Calculated properties

When the reaction Ru(Me-amd)2(CO)2(g) + 6 Al(CH3)3(g) → RuAl6(s) + 2 CH3CHNCH3(g) + CH2NH(g) + HCN(g) + 2 CO(g) + 18 CH3(g) (Me-amd: N,N'-dimethylacetamidinate) is calculated with optB88-vdW//rev-vdW-DF2 (remark: this method missed its lab check, putting depositions too far uphill), the electronic contribution to the reaction energy is 34.98 eV, the thermodynamic driving force as ΔG of reaction at 200 °C, each gas at 1 bar is 22.02 eV, the thermodynamic driving force as ΔG of reaction at 300 °C, each gas at 1 bar is 19.72 eV and the thermodynamic driving force as ΔG of reaction at 400 °C, each gas at 1 bar is 17.45 eV.